Task: estimate the HSE06 result for a Se(O) center in alpha-quartz SiO2 [P3221] (charge -1, spin 1/2, about C1 symmetry, nucleus: Se with 2 Si at 2.15 to 2.43 Å, part of the defect, 2.43 Å from the atom with the most spin) (remark: this charge is never the stable one; the isotropic part lacks core polarization; in a test radical the isotropic part was over 25% off the all-electron value).
Answer: principal ⁷⁷Se hyperfine value (smallest in size) 88.5 MHz, principal ⁷⁷Se hyperfine value (middle in size) 94.2 MHz and principal ⁷⁷Se hyperfine value (largest in size) 467 MHz

Q: What does HSE06 on r²SCAN geometries give for an In atom (neighbours O at 2.13, 2.24, 2.25, 2.33 and 2.35 Å; H at 1.85 Å; nearest metal Ga at 3.10 Å; 1.85 Å from the defect) at an O vacancy holding one H (charge +1; as H on metal; the missing O was bonded to 3 In; nearest metals In at 1.9 Å, In at 2.2 Å, In at 2.3 Å, Ga at 2.9 Å and Ga at 3.5 Å) in a-InGaZnO4 (cooling rate 3 K/ps) (remark: such values missed their lab check, which had only other elements; a learned potential made the glass)?
A: The quadrupole coupling C_Q of ¹¹⁵In is -235 MHz and the field-gradient asymmetry η is 0.80.

Task: estimate the ωB97M-V//ωB97X-D3(BJ) result for the gas-phase dissociation Ge(NMe2) → Ge + NMe2 (remark: not checked against measurements; an atom's spin-orbit lowering may be too small).
Answer: bond dissociation energy at 0 K 3.13 eV

Task: estimate the HSE06 result for an O vacancy near the interface of amorphous Al2O3 on amorphous SiO2 (4.7 Å into the amorphous SiO2 from interface 1, at a site bonded to 2 Si, Fermi level at the VBM of amorphous Al2O3, against O2 molecules) (remark: one site in one model; not checked against measurements).
Answer: formation energy (charge +2) 1.12 eV and formation energy (charge 0) 5.47 eV

Task: estimate the HSE06 on r²SCAN geometries result for a Zn atom (bonded to 5 O at 2.02 to 2.22 Å) in amorphous oxide with a metal composition of In:Ga:Zn = 5:1:6 (quenched sample no. 2, free of defects) (remark: such values missed their lab check; a learned potential made the glass).
Answer: quadrupole coupling C_Q of ⁶⁷Zn 24.8 MHz

Q: What does r²SCAN on r²SCAN+rVV10 geometries give for a C atom (bonded to H and 2 C, and to Ir of the surface; one of 6 alike) of intact adsorbed benzene on bare Ir(111) (coverage 0.98 per nm²)?
A: The Bader charge of C (ground state) is -0.09 e, the Bader charge of C (with the core hole, counting its charge) is -1.17 e, the adsorbate's gain of Bader electrons with the core hole (which overstates the charge transfer) is 0.86 and the range of the initial-state C 1s shifts over the like atoms (highest less lowest) is 0.29 eV.

Q: What does r2SCAN give for Si interstitial migration in α-Al2O3 [R-3c] (path: the lowest for long-range travel within one plane, charge 0) (remark: not checked against measurements)?
A: The lowest principal value of the saddle's elastic dipole less the ground state's orientation average (positive if it expands the crystal) is -34.4 eV, the middle principal value of the saddle's elastic dipole less the ground state's orientation average (positive if it expands the crystal) is 0.8 eV and the highest principal value of the saddle's elastic dipole less the ground state's orientation average (positive if it expands the crystal) is 15.4 eV.

Task: estimate the scalar-relativistic r²SCAN result for an isolated K⁰–La⁰ atom pair (lowest-energy electronic state found).
Answer: highest occupied orbital energy (0.25 Å apart) -5.63 eV, highest occupied orbital energy (0.3 Å apart) -4.80 eV, highest occupied orbital energy (0.35 Å apart) -4.45 eV, highest occupied orbital energy (0.4 Å apart) -3.59 eV, highest occupied orbital energy (0.45 Å apart) -3.76 eV and highest occupied orbital energy (0.5 Å apart) -2.10 eV